DFT results

With HSE, we obtain for triclinic C₁₀H₁₄DyN₃O₁₀ (P1̄) (remark: 4f levels left out) a calculated band gap of 3.50 eV.

Calculations on tetragonal Ba2 Ga1 Mo1 O6 (I4/mmm) with r2SCAN+U yield a Ba 5p PDOS per atom integrated over occupied states of 5.9, a centroid of the occupied Ba 5p PDOS (E_VBM = 0) of -11.53 eV, a Ga 4s PDOS per atom integrated over occupied states of 0.5, a centroid of the occupied Ga 4s PDOS (E_VBM = 0) of -7.65 eV, a Ga 4p PDOS per atom integrated over occupied states of 0.8 and a centroid of the occupied Ga 4p PDOS (E_VBM = 0) of -5.39 eV.